Computed values

We ran r2SCAN+rVV10 on FeNaS2 (C2/m, #12) and found that its nearest neighbours (Fe–S) is 2.22 Å and its nearest neighbours (Na–S) is 2.78 Å.
When GaPdSr (P2_1/c, #14) is calculated with r2SCAN, the states at the Fermi level is 0.36 per eV per atom.
We ran r2SCAN on Cu9YSi2 (I4_1/amd, #141) and found that its states at the Fermi level is 0.51 per eV per atom.
We ran HSE06 on C13H19NO (Cc, #9) and found that its calculated least direct gap is 5.73 eV and its calculated band gap with spin-orbit coupling is 5.73 eV.
We ran r2SCAN+rVV10 on Bi2AuF12 (P-1) and found that its mean Bader basin volume (Bi) is 12.0 Å³, its mean Bader basin volume (Au) is 17.7 Å³ and its mean Bader basin volume (F) is 14.6 Å³.
When AuRbH2F8 (C2/m, #12) is calculated with r2SCAN+rVV10, the distance to the next valence band is 0.14 eV.
We ran r2SCAN on Sn2AuSr6 (P2_1/c, #14) and found that its calculated band gap is 0.00 eV.
We ran r2SCAN on Hf3Pt2Al4 (C2/m) and found that its electrons per atom (filled shells, Hf 5d) is 3.1, its band centre from the Fermi level (filled shells, Hf 5d) is -2.60 eV, its electrons per atom (filled shells, Pt 5d) is 8.9, its band centre from the Fermi level (filled shells, Pt 5d) is -4.31 eV, its electrons per atom (filled shells, Al 3p) is 2.3 and its band centre from the Fermi level (filled shells, Al 3p) is -3.51 eV.
We ran HSE06 on C13H10BrN3O3 (P-1, #2) and found that its calculated band gap is 3.63 eV.
We ran r2SCAN on Ti2V2Pd (I4/mmm) and found that its states at the Fermi level is 0.89 per eV per atom.
When InPd2Sm2 (P4/mbm, #127) is calculated with r2SCAN, the mean Bader charge (Sm) is 1.50 e, the mean Bader charge (Pd) is -1.25 e and the mean Bader charge (In) is -0.50 e.
When InNi2Sc (P6_3/mmc, #194) is calculated with r2SCAN, the width of hyperbolic range is 0.00 eV and the mean interband ε2 from 800 to 2500 nm is 29.
We ran r2SCAN on Rh2Mg2Y (P4/mbm, #127) and found that its elastic constant (C11) is 174 GPa, its elastic constant (C12) is 79.1 GPa, its elastic constant (C13) is 60.6 GPa, its elastic constant (C33) is 134 GPa, its elastic constant (C44) is 40.8 GPa and its elastic constant (C66) is 52.8 GPa.
We ran r2SCAN on InZn3La (Cmme, #67) and found that its plasma frequency is 4.68 eV, its rms Fermi velocity is 6.65 ×10⁵ m/s, its resistivity times mean free path is 15.9 ×10⁻¹⁶ Ω m², its lowest plasma frequency is 4.53 eV, its highest plasma frequency is 4.81 eV and its resistivity times mean free path along best axis is 14.5 ×10⁻¹⁶ Ω m².
We ran r2SCAN+U on TiFeTl2O6 (R3, #146) and found that its resistivity times mean free path along worst axis is 108 ×10⁻¹⁶ Ω m².
We ran r2SCAN+rVV10 on SmPm2Rb3S6 (C2/m, #12) (remark: 4f levels left out) and found that its energy above hull is 0.0 meV/atom and its density is 4.32 g/cm³.
When Ga2Mo2Hf (P4/mbm, #127) is calculated with r2SCAN, the plasma frequency is 2.17 eV, the rms Fermi velocity is 2.75 ×10⁵ m/s, the resistivity times mean free path is 31.2 ×10⁻¹⁶ Ω m², the lowest plasma frequency is 2.01 eV, the highest plasma frequency is 2.44 eV and the resistivity times mean free path along best axis is 21.3 ×10⁻¹⁶ Ω m².
We ran r2SCAN+U on YCrO4 (yttrium chromate(V)) (I4_1/a, #88) and found that its mean spins with what they induce (Cr) is 1 μB.
When SnRh2Na2O6 (C2/m, #12) is calculated with r2SCAN, the electron density of states mass is 3.9 m_e, the effective density of conduction states at 300 K is 2e+20 per cm³, the distance to the next conduction band is 0.42 eV, the hole mass is 6.9 m_e, the hole density of states mass is 9.8 m_e and the effective density of valence states at 300 K is 7.7e+20 per cm³.
We ran r2SCAN on Zn3SeS2 (Cc, #9) and found that its bulk over shear modulus is 2.18, its longitudinal sound speed is 5.10 km/s, its transverse sound speed is 2.72 km/s, its mean sound speed is 3.04 km/s, its Debye temperature is 330 K and its minimum lattice thermal conductivity is 0.78 W/(m K).
We ran HSE06 on FeCu4Li3O8 (C2/m, #12) and found that its sizes of the largest moments within atomic spheres (Fe) is 4.04 μB, its sizes of the largest moments within atomic spheres (Cu) is 1.05 μB and its sizes of the largest moments within atomic spheres (O) is 0.41 μB.
When PtSrN (P4/mmm, #123) is calculated with r2SCAN, the shear modulus is 50.2 GPa, the Young's modulus is 129 GPa, the Poisson ratio is 0.29, the density is 8.64 g/cm³, the hydrostatic bulk modulus is 83.0 GPa and the universal anisotropy index is 4.2.
We ran r2SCAN on Y4O (Pm-3m, #221) and found that its nearest neighbours (Y–O) is 2.50 Å and its nearest neighbours (Y–Y) is 3.54 Å.
When Mn4VZr (R3m, #160) is calculated with r2SCAN, the quadrupole coupling size (V) is 0.569 MHz and the highest NQR line (V) is 0.122 MHz.
We ran r2SCAN + spin-orbit coupling on Na3B7O12 (P-1, #2) and found that its valence spin splitting is 0.00 meV, its valence spin splitting coefficient α is 0.00 eV Å, its conduction spin splitting is 0.00 meV and its conduction spin splitting coefficient α is 0.00 eV Å.
When Au4Sr5Ge (P4/mmm, #123) is calculated with r2SCAN, the calculated band gap with spin-orbit coupling is 0.00 eV.
We ran r2SCAN on Ga4Pd3ScLa2 (P-4m2, #115) and found that its volume is 20.6 Å³ per atom.
When IrPtSr2O6 (C2/m, #12) is calculated with r2SCAN, the nearest neighbours (Ir–O) is 1.89 Å, the nearest neighbours (Pt–O) is 1.99 Å and the nearest neighbours (Sr–O) is 2.46 Å.
We ran r2SCAN+rVV10 shifted to the HSE06 gap on La3YTe6 (P21/c) and found that its refractive index at long wavelengths is 2.91, its electronic permittivity is 8.48, its refractive index at 589 nm is 3.53, its birefringence at long wavelengths is 0.098, its birefringence at 589 nm is 0.211 and its onset of direct absorption at 1 per μm is 2.14 eV.
We ran r2SCAN on BaCu4TiO17P4 (P42_12, #90) and found that its hole mass (in the ab plane) is 28 m_e and its hole mass (along c) is 45 m_e.
When ZnAuSb2 (Cm, #8) is calculated with r2SCAN, the plasma frequency is 5.31 eV, the rms Fermi velocity is 8.35 ×10⁵ m/s, the resistivity times mean free path is 16.2 ×10⁻¹⁶ Ω m², the lowest plasma frequency is 3.77 eV, the highest plasma frequency is 6.72 eV and the resistivity times mean free path along best axis is 10.8 ×10⁻¹⁶ Ω m².
When MnCuNaTe2 (P3m1, #156) is calculated with r2SCAN+rVV10, the volume is 24.9 Å³ per atom.